First-principles data

Si$_6$C$_5$Ge (No. 25), neutral antisite Ge on the C sublattice (site 1 of 3), supercell of 48 atoms by r2SCAN → DOS within ~0.4 eV of E$_F$ 0.069 states/eV per atom
Sc$_2$O$_3$, thin film exposing the (0001) face, roughly 7 angstroms thick by PBEsol → VBM depth below vacuum 8.40 eV